crystal & symmetry & system & theory & remark & result \\
\hline
Hf₃OZr & P1 & - & DFT-HSE06 & - & electronic density of states near the Fermi level (within about 0.4 eV) 0.420 states/eV per atom \\
MoTi & Pmmn & neutral antisite titanium on the molybdenum sublattice (Ti_Mo) (8-fold site), periodic cell with 32 atoms & DFT-PBEsol & - & electronic density of states near the Fermi level (within about 0.4 eV) 1.104 states/eV per atom \\
Hf₂Nb₂S₅Te₃ & Pm & bismuth incorporated on the tellurium sublattice (Bi_Te) (site 3 of 3), 1/6 substitution & rVV10 & doubtful: the average over energy may be far from the value at the Fermi level itself, and can even change the other way & electronic density of states near the Fermi level (within about 0.4 eV) 0.530 states/eV per atom \\
Bi₂PSbSn₂Zn₂ & P1 & - & vdW-DF3-opt1 & - & electronic density of states near the Fermi level (within about 0.4 eV) 0.102 states/eV per atom \\
CrIr₆Ti & P6̄m2 & iron incorporated on the iridium sublattice (Fe_Ir) (site 2 of 2), 1/18 substitution & DFT-r2SCAN & - & electronic density of states near the Fermi level (within about 0.4 eV) 0.655 states/eV per atom; spin polarization near the Fermi level 13.90 %; net spin magnetisation per cell 5.365 μB; maximum local spin moment 3.058 μB \\
Mo & Im-3m & Ag substituting for Mo, 1 in 32 & DFT-PBEsol & - & electronic density of states near the Fermi level (within about 0.4 eV) 0.673 states/eV per atom \\
CMo₄N₄Ta & P3m1 & neutral molybdenum vacancy defect (v_Mo) (site 4 of 4), periodic cell with 40 atoms & DFT-PBEsol & - & electronic density of states near the Fermi level (within about 0.4 eV) 0.429 states/eV per atom \\
NaTcCl6 & R-3m & - & DFT (LDA) & - & electronic density of states near the Fermi level (within about 0.4 eV) 0.990 states/eV per atom \\
V2CS & P63/mmc & Cr substituting for V, 1 in 16 & DFT-PBEsol & - & electronic density of states near the Fermi level (within about 0.4 eV) 0.737 states/eV per atom; spin polarization near the Fermi level 3.52 %; maximum local spin moment 0.784 μB \\
Al₃Mg₂Rh & R3̄m & cobalt incorporated on the rhodium sublattice (Co_Rh), 1/4 substitution & optB86b-vdW & - & electronic density of states near the Fermi level (within about 0.4 eV) 0.382 states/eV per atom \\
Co₂Si₄Zr₃ & C2/m & hafnium incorporated on the zirconium sublattice (Hf_Zr) (8-fold site), 16.7% Hf doping & DFT-r2SCAN & - & electronic density of states near the Fermi level (within about 0.4 eV) 0.562 states/eV per atom \\
V3Ni & Pm-3n & Pb substituting for Ni, 1 in 8 & DFT-PBEsol & - & electronic density of states near the Fermi level (within about 0.4 eV) 1.331 states/eV per atom \\